Calculated properties

## a-InGaZnO4 model prepared by cooling at 3 K/ps, O atom (bonded to 1 In, 1 Ga and 1 Zn; 3.13 Å from the defect) at interstitial H (charge -1; as a hydroxyl; nearest metals Zn at 2.4 Å, Ga at 2.5 Å, In at 2.6 Å, In at 2.7 Å and Zn at 3.0 Å)
r²SCAN results
remark: such values missed their lab check; a learned potential made the glass; it may ionize in a larger cell; metals trap two of the electrons, and in HSE06 such forms are almost never as stable as charge +1; includes a lasting rearrangement of the glass
nuclear quadrupole coupling constant C_Q of ¹⁷O: 4.39 MHz
electric field gradient asymmetry parameter: 0.46